DFT results

Within r²SCAN, the (0 1 0) face of Ba₂CaAg₂S₄ in #12 (4.0 Å film) is found to have an electron affinity of 1.73 eV.
Within GGA-PBEsol, the (0001) face of RhAl₃ in #194 (15.5 Å film) is found to have a density of states within about 0.2 eV of the Fermi level of 0.481 states/eV per atom.
Within r²SCAN, NbCrCo in #38 is found to have a density of states within about 0.4 eV of the Fermi level of 1.133 states/eV per atom.
Within MACE-MPA-0 (machine-learned potential), the (110) surface of HfCrRuAl in F-43m (15.4 Å film) is found to have a surface energy of 1.75 J/m².
Within HSE, the neutral mercury self-interstitial in BeHgS₂ in #160 (28-atom cell, from the pure elements) (remark: doubtful: it includes the strain energy of another functional's geometry) is found to have a formation energy of 2.66 eV.
Within HSE, HfZrSiGeO₈ in #119 is found to have a shear modulus (Hill average) of 102.5 GPa, a Young's modulus (Hill average) of 267.3 GPa, an elastic constant C11 of 407.7 GPa, an elastic constant C12 of 77.91 GPa, an elastic constant C13 of 152.9 GPa and an elastic constant C33 of 483.9 GPa.
Within r²SCAN, neutral oxygen at an interstitial site in Sc₄Ru₃Si in #123 (32-atom cell, from the pure elements) is found to have a formation energy of -3.53 eV.
A platinum substitutional on niobium in Sr₂AlNbO₆ (strontium aluminum niobate) in #225 (1 in 4) was studied in mBJ, where its calculated widest gap near the Fermi level equals 2.990 eV and its calculated gap between filled and empty levels equals 0.000 eV.